First-principles data

* monoclinic Sc6CP2S3 [C2/m, #12]: r2SCAN bulk modulus B0 106 GPa
* orthorhombic Cu2HgSnTe2Se2 [Fmm2, #42]: r2SCAN+rVV10 bulk modulus B0 56 GPa
* monoclinic Sr3Zn2Ga2 [C2/m, #12]: r2SCAN bulk modulus B0 33 GPa
* tetragonal Ba2SrIn [P4/mmm, #123]: r2SCAN bulk modulus B0 14 GPa
* monoclinic Zn2SnAs3 [Cc, #9]: r2SCAN+rVV10 bulk modulus B0 65 GPa
* skutterudite Sn3Ir2Se3: r2SCAN bulk modulus B0 104 GPa
* trigonal TiMoTe3F [P3m1, #156]: r2SCAN+rVV10 bulk modulus B0 42 GPa
* HfRhPdAu [Pmmm]: r2SCAN bulk modulus B0 206 GPa
* tetragonal Mn2CoPd9 [P4/mmm, #123]: r2SCAN bulk modulus B0 167 GPa
* SmCd2 [P6/mmm]: r2SCAN bulk modulus B0 57 GPa
* monoclinic Pd8Au2Ge [C2/m, #12]: r2SCAN bulk modulus B0 166 GPa
* Cr3Si-type Mo3Os: r2SCAN bulk modulus B0 306 GPa